According to r²SCAN+rVV10 with HSE06 band edges, P63/mmc MoS2(0001) on Fdd2 PtF4(110), fit 3 has a valence band offset ΔE_v (positive if lower in PtF4) of 1.53 eV and a conduction band offset ΔE_c (positive if lower in PtF4) of -0.327 eV. According to r²SCAN+rVV10, chalcopyrite BeSiAs2 (space group I-42d, no. 122) has a bulk modulus of 86 GPa. At the HSE06 with r²SCAN's spin-orbit shift level, HfSeS on MoSe2 shows a theoretical band gap of MoSe2 of 1.79 eV and a theoretical band gap of HfSeS of 1.41 eV. At the HSE06 + spin-orbit coupling level, MgS/CdS on CdS(110) shows a conduction band offset ΔE_c (positive if lower in MgS) of -1.23 eV, a valence band offset ΔE_v (positive if lower in CdS) of -0.664 eV, a theoretical band gap of MgS of 4.00 eV and a theoretical band gap of CdS of 2.11 eV. At the r²SCAN+rVV10 level, tetragonal MnGa (110)/cubic CaO (100) shows a shortest nearest-neighbor distance across the interface of 2.92 Å and an interfacial dipole shift of 1.50 eV. At the r²SCAN+rVV10 with HSE06 band edges level, cubic InAs (110) on top of cubic GeTe (110) shows a valence band offset ΔE_v (positive if lower in GeTe) of -0.650 eV and a conduction band offset ΔE_c (positive if lower in GeTe) of -0.641 eV. At the r²SCAN+rVV10 level, Fm-3m Al(111) on R-3 Te4O9(0001) (remark: this method failed a lab check: work of separation) shows an ideal work of separation of 1.70 J/m². According to DFT-r2SCAN, GaSrGe (space group P6_3/mmc, no. 194) has a ΔE_f of -0.64 eV atom⁻¹. According to r²SCAN+rVV10 with HSE06 band edges, a monoclinic Cu6Sn5 (110) contact on rhombohedral RbSmS2 (10-11) (remark: this method failed a lab check: a barrier's change between two metals on one substrate; 4f levels left out) has an n-type Schottky barrier of 0.726 eV and a p-type Schottky barrier of 2.36 eV. According to r²SCAN+rVV10 with HSE06 band edges, Pm-3m TaIr3(110) on Cmcm Sr3Sn2O7(100) (remark: this method failed a lab check: a barrier's change between two metals on one substrate) has an n-type Schottky barrier of 0.263 eV and a p-type Schottky barrier of 3.87 eV. At the r²SCAN+rVV10 level, LaOBr on MoSe2 shows an adhesion energy of 12.7 meV/Å², a vertical distance between the layers of 3.53 Å and a dipole-induced potential step at the interface of -0.0857 eV. According to r²SCAN+rVV10, cubic RhSi (110)/cubic YPtSb (110) (remark: this method failed a lab check: work of separation) has an ideal work of separation of 2.47 J/m². At the r²SCAN+rVV10 level, orthorhombic SrV2O6 (100)/trigonal SnS2 (0001) shows an ideal work of separation of 0.122 J/m², a shortest nearest-neighbor distance across the interface of 3.06 Å and an interfacial dipole shift of -0.133 eV. At the r²SCAN+rVV10 with HSE06 band edges level, rhombohedral RbTmS2 (10-14) on top of monoclinic As2S3 (010) (remark: 4f levels left out) shows a valence band offset ΔE_v (positive if lower in As2S3) of 0.916 eV and a conduction band offset ΔE_c (positive if lower in As2S3) of 1.39 eV. At the HSE06 + spin-orbit coupling level, the ZnSe/ZnxMg1−xSe (x = 0.5) interface, coherently strained to (001)-oriented ZnS0.4375Te0.5625 shows a conduction band offset ΔE_c (positive if lower in ZnSe) of 0.213 eV, a valence band offset ΔE_v (positive if lower in Zn0.5Mg0.5Se) of 0.484 eV, a theoretical band gap of ZnSe of 2.17 eV and a theoretical band gap of Zn0.5Mg0.5Se of 2.86 eV. According to r²SCAN+rVV10, cubic TiN (100)/cubic Si (110), fit 3 has a shortest nearest-neighbor distance across the interface of 1.84 Å and an interfacial dipole shift of -2.32 eV. According to r²SCAN+rVV10, TiSi2 (111) (Fddd)/tetragonal SnO (001) (remark: this method failed a lab check: work of separation) has an ideal work of separation of 0.497 J/m². At the r²SCAN+rVV10 level, the YOF (0001)/In (101) interface shows an interface distance d_int of 2.91 Å. According to r²SCAN+rVV10, P63/mcm Hf5Al3N(0001) on Fddd RuGa2(001) (remark: this method failed a lab check: work of separation) has an ideal work of separation of 3.48 J/m². At the r²SCAN+rVV10 with HSE06 band edges level, Fm-3m PbSe(100) on R-3m Ca2PI(10-14) shows a valence band offset ΔE_v (positive if lower in Ca2PI) of 0.515 eV and a conduction band offset ΔE_c (positive if lower in Ca2PI) of -1.50 eV. At the r²SCAN+rVV10 level, trigonal SnS2 (0001)/rhombohedral Sr3P2O8 (0001) shows an ideal work of separation of 0.305 J/m², a shortest nearest-neighbor distance across the interface of 3.19 Å and an interfacial dipole shift of 0.641 eV. At the HSE06 + spin-orbit coupling level, the In0.25Ga0.75As0.1875Sb0.8125/AlxGa1−xSb (x = 0.9375) interface, coherently strained to (001)-oriented GaSb shows a conduction band offset ΔE_c (positive if lower in In0.25Ga0.75As0.1875Sb0.8125) of 0.732 eV, a valence band offset ΔE_v (positive if lower in Al0.9375Ga0.0625Sb) of 0.356 eV, a theoretical band gap of In0.25Ga0.75As0.1875Sb0.8125 of 0.335 eV and a theoretical band gap of Al0.9375Ga0.0625Sb of 1.42 eV. At the r²SCAN+rVV10 level, cubic Pt (111)/tetragonal TiH2 (101) shows an ideal work of separation of 3.57 J/m², a shortest nearest-neighbor distance across the interface of 1.79 Å and a work function of Pt minus that of TiH2 of 1.73 eV. According to r²SCAN+rVV10, cubic Li (100)/hexagonal AuSn (10-10) has an ideal work of separation of 1.96 J/m², a shortest nearest-neighbor distance across the interface of 2.49 Å and a work function of Li minus that of AuSn of -1.31 eV.